Compound & Space group & Theory & Result \\
\hline
Ba3CeMn2O9 & P-3m1 & r2SCAN+U & nearest neighbours (Mn–O) 1.89 Å; nearest neighbours (Ce–O) 2.21 Å; nearest neighbours (Ba–O) 2.77 Å \\
Cr4Rh3Ir2 & C2/m & DFT-r2SCAN & nearest neighbours (Cr–Rh) 2.64 Å; nearest neighbours (Cr–Ir) 2.65 Å \\
Cu2IBr3 & Pm & r2SCAN+rVV10 & nearest neighbours (Cu–Br) 2.42 Å; nearest neighbours (Cu–I) 2.58 Å \\
BaCa2Ge4 & Immm & DFT-r2SCAN & nearest neighbours (Ge–Ge) 2.55 Å; nearest neighbours (Ca–Ge) 3.04 Å; nearest neighbours (Ba–Ge) 3.44 Å \\